Simulation summary

compound; symmetry; case; theory; ΔE_CO* (BEEF-vdW) [eV]
ZrTa3C4; I4/mmm; (100) surface; BEEF-vdW, on RPBE's structures; -0.76
cubic perovskite BaNbO3; Pm-3m; (100) surface; BEEF-vdW, on RPBE's structures; -1.11
Zr4AlN2; Cmcm; (130) surface plane; BEEF-vdW, on RPBE's structures; -2.43
TiV2; I4/mmm; (001) surface plane; BEEF-vdW, on RPBE's structures; -3.38